| Formula | Space group | Functional | Result |
|---|---|---|---|
| FeGa2SiO6 | P-1 | DFT (PBE) | density 4.92 g/cm³; energy above competing phases 110 meV/atom; cohesive energy 5.20 eV/atom; states at Fermi level 0.02 per eV per atom |
| PaTl3 | Pm-3m | r2SCAN meta-GGA | density 13.13 g/cm³; energy above competing phases -1 meV/atom; states at Fermi level 1.14 per eV per atom |
| Ti6IrGe | Pm-3 | r2SCAN meta-GGA | density 7.25 g/cm³; energy above competing phases 33 meV/atom; cohesive energy 5.41 eV/atom; states at Fermi level 1.17 per eV per atom |
| Ba2Be2SbAs3 | Imm2 | DFT (PBE) | net magnetic moment 0.0 μB/atom |
| Pt3S2Br2 | Immm | r2SCAN+rVV10 | density 8.88 g/cm³; energy above competing phases 4 meV/atom; cohesive energy 4.35 eV/atom |
| CuS (copper(II) sulphide) | P-3m1 | r2SCAN+rVV10 | theoretical band gap 0.0 eV |
| CsOsO3F3 | R-3m | r2SCAN+rVV10 | density 4.86 g/cm³; energy above competing phases 30 meV/atom; cohesive energy 4.43 eV/atom |
| TlMgBrCl2 | P4/mbm | r2SCAN+rVV10 | formation energy -1.7 eV/atom |